DFT results

compound, case, functional, remark, areal density of contacts from the film's N to the electrode's Ru [per nm²], shortest length of contacts from the film's N to the electrode's Ru [Å], mean length of contacts from the film's N to the electrode's Ru [Å], areal density of contacts from the film's O to the electrode's Ru [per nm²], shortest length of contacts from the film's O to the electrode's Ru [Å], mean length of contacts from the film's O to the electrode's Ru [Å]
short-circuited Ru(0001)/Pca2_1-Hf0.5Zr0.5O2(111)/Ru(0001) heterostructure, "6 cation planes thick, ordered alloy, hcp Ru strained to fit the film, abrupt single-domain model, polarization counted from cubic fluorite, with 1/2 N added for each outermost cation at its top interface, polarized away from the top interface, at the interface that the polarization points away from", r²SCAN+rVV10, not checked against measurements, 13.3, 1.89, 1.95, 8.8, 2.17, 2.26